Simulation summary

W self-diffusion along the Σ17 (530)[001] symmetric tilt grain boundary in bcc W by DFT-PBEsol (remark: the same calculation in r2SCAN missed its lab check) -> v_W migration energy, [001] direction 1.32 eV, v_W migration energy, [3-50] direction 1.32 eV, activation energy for W self-interstitial migration along [001] 1.06 eV, activation energy for W self-interstitial migration along [3-50] 1.59 eV